Computed values

rhombohedral Mg₄PtPd₂Ag [R3̄m] / DFT-PBEsol (remark: doubtful: two programs disagree under PBEsol) / refractive index at 193 nm: 1.026
rhombohedral In₃Al₂Sb₅ [R3m] / r2SCAN-L / onset of strong absorption (10 per μm): 1.689 eV / reflectance at 589 nm: 43.11 % / refractive index at 589 nm: 4.306 / extinction coefficient at 589 nm: 1.458 / refractive index at 193 nm: 0.725 / extinction coefficient at 193 nm: 2.042
CoNi2Pt3Al6 [Pm] / MACE-MPA-0 (machine-learned potential) / volume: 13.3 Å³/atom
tetragonal Fe₃B₂ [P4/mbm] / DFT-PBEsol / bulk modulus: 259 GPa